Calculated properties

Si0.5Ge0.5(100)-(2×1), with one H on each dimer atom, reaction Si-H* + InMe3 → Si-InMe2* + CH4 (ligand exchange on a hydrogen-ended surface), 1.22 nm² cell | r2SCAN+rVV10 (remark: one random arrangement of the alloy) | transition-state interatomic distance of the H–C bond made in the reaction 1.61 angstrom | transition-state interatomic distance of the In–Si bond made in the reaction 2.95 angstrom | d(Si–H) at the TS (bond cleaved) 1.81 angstrom | d(In–C) at the TS (bond cleaved) 2.39 angstrom | lower bound on the imaginary frequency of the transition state 1147 cm⁻¹
hydroxylated α-Al2O3(0001), with 15.3 bridging OH per nm², reaction O-H* + BEt3 → O-BEt2* + C2H6 (first ligand exchange), 1.37 nm² cell | r2SCAN+rVV10 (remark: other bonds change too) | TS bond length of the new H-C bond 1.49 angstrom | TS bond length of the new B-O bond 1.52 angstrom | TS bond length of the scissile O-H bond 1.16 angstrom | TS bond length of the scissile B-C bond 1.95 angstrom | lower bound on the imaginary frequency of the transition state 706 cm⁻¹